First-principles data

crystal; space group; theory; average interband dielectric loss factor ε″ over the 800–2500 nm band
tetragonal intermetallic MoPd4Pt4; No. 139; DFT (r2SCAN); 79